First-principles data

With PET-OMat-S (machine-learned potential), we obtain for TiCuFeAl in F-43m a lowest optical phonon frequency at Γ (imaginary shown as negative) of 165.7 cm-1.